DFT results

When tetragonal (P42/nmc) ZrO2 with Ge on 6.25% of the cation sites, with the dopants filling adjacent cation planes in turn, normal to the polar phase's b axis (stress-free, Zr30Ge2O64 cell) is calculated with DFT-HSE06 (remark: not checked against measurements), the mean optical permittivity is 4.70.
When monoclinic (P21/c) ZrO2 with La on 6.25% and Ga on 6.25% of cation sites and compensating vacancies on 3.12% of O sites (zero external stress, random alloy modelled by one Zr28La2Ga2O62 SQS) is calculated with DFT-PBEsol (remark: not checked against measurements), the mean optical permittivity is 5.18.
We ran r2SCAN+rVV10 on Dy-doped m-HfO2 (P21/c), 12.5 cat% Dy, with 3.12% compensating O vacancies (zero external stress, random alloy modelled by one Hf28Dy4O62 SQS) (remark: not checked against measurements) and found that its mean optical permittivity is 4.47.
When tetragonal (P42/nmc) Hf0.5Zr0.5O2 with La on 6.25% of the cation sites, compensating vacancies on 1.56% of the O sites and uncompensated vacancies on 1.56% of the O sites (stress-free, one quasi-random Hf15Zr15La2O62 cell) is calculated with DFT-HSE06 (remark: not checked against measurements; the tetragonal cell is distorted, and is tetragonal only on average; the cell is held, and may deform if free), the mean optical permittivity is 4.69.
We ran DFT-PBEsol on tetragonal (P42/nmc) HfO2 (clamped to the polar phase's (101) plane at -1% biaxial strain, in its own lowest orientation) (remark: not checked against measurements) and found that its mean optical permittivity is 5.18.
When monoclinic (P21/c) HfO2 with La on 3.12% and Sc on 3.12% of cation sites and compensating vacancies on 1.56% of O sites (zero external stress, random alloy modelled by one Hf30LaScO63 SQS) is calculated with DFT-HSE06 (remark: not checked against measurements), the mean optical permittivity is 4.24.
When charge-compensated Al-doped tetragonal Hf0.5Zr0.5O2 (P42/nmc) with Al on 12.5% of cation sites and vacancies on 3.12% of O sites (lattice-matched to the polar phase's (001) plane under +2% biaxial strain, own minimum-energy orientation, cation disorder from a single Hf14Zr14Al4O62 SQS) is calculated with r2SCAN+rVV10 (remark: not checked against measurements; the tetragonal cell is distorted, and is tetragonal only on average), the mean optical permittivity is 4.62.
When Co-doped m-HfO2 (P21/c), 9.38 cat% Co, with 4.69% compensating O vacancies (zero external stress, random alloy modelled by one Hf29Co3O61 SQS) is calculated with r2SCAN+rVV10 (remark: not checked against measurements), the mean optical permittivity is 4.54.